DFT results

Zr₂Sn₃S₆Se₄ (space group #156) by vdW-DF2 → formation energy -0.84 eV/atom
intermetallic Ti₅RuFe₄ (space group #123) by BEEF-vdW → formation energy -0.47 eV/atom
Ba₂Cu₂PBiO (space group #8) by DFT (LDA) (remark: doubtful: it includes the strain energy of another functional's geometry) → formation energy -1.01 eV/atom
intermetallic TlGa₂ (space group #139) by SCAN (remark: doubtful: it includes the strain energy of another functional's geometry) → formation energy 0.17 eV/atom
LiCuPb₂Cl₆ (lithium copper lead chloride) (space group #146) by MS1 (remark: doubtful: it includes the strain energy of another functional's geometry) → formation energy -1.12 eV/atom
Pb₂Cd₃SnTe₆ (lead cadmium tin telluride) (space group #156) by DFT-r2SCAN → formation energy -0.41 eV/atom
Mo₂VSi₂ (molybdenum vanadium silicide) (space group #127) by DFT (LDA) (remark: doubtful: it includes the strain energy of another functional's geometry) → formation energy -0.37 eV/atom
intermetallic Ni₃AgInBi (space group #187) by DFT-HSE06 → formation energy 0.25 eV/atom
GaAsS₄ (space group #82) by DFT-r2SCAN → formation energy -0.36 eV/atom
La₂SbBr₂ (space group #164) by r²SCAN+D3(BJ) → formation energy -2.00 eV/atom
C₈H₅FN₂O₆ (space group #2) by r²SCAN+D3(BJ) → formation energy -0.33 eV/atom
Co₂Ni₃PtGe₆ (cobalt nickel platinum germanide) (space group #6) by DFT-r2SCAN → formation energy -0.13 eV/atom
intermetallic Co₃NiGa₂ (space group #164) by BEEF-vdW → formation energy -0.15 eV/atom
intermetallic La₃Rh₂NiSn₃ (space group #189) by DFT-HSE06 → formation energy -0.95 eV/atom
TiZr3Ni4 (space group Pmmm) by PET-OMat-S (machine-learned potential) → formation energy -0.35 eV/atom
Ti₃TaC₂N₂ (space group #166) by DFT (LDA) (remark: doubtful: it includes the strain energy of another functional's geometry) → formation energy -1.66 eV/atom